{"formula": "La3Pd4Sn6", "sg": "Pnma", "xc": "r2SCAN meta-GGA", "mean atomic volume [A^3/atom]": 24.0}
{"formula": "ordered ZrAs0.25P0.75", "sg": "R-3m", "xc": "r2SCAN meta-GGA", "real permittivity ε′ at 633 nm": -0.94, "imaginary part of the dielectric constant at a wavelength of 633 nm": 10}